Simulation summary

Ni<sub>4</sub>PdCoPt<sub>2</sub>Si<sub>4</sub> (No. 38) by GGA-PBEsol -> ΔE<sub>f</sub> -0.66 eV per atom
AuIn3As2Se2 (P-4m2) by GGA-PBEsol -> ΔE<sub>f</sub> -0.22 eV per atom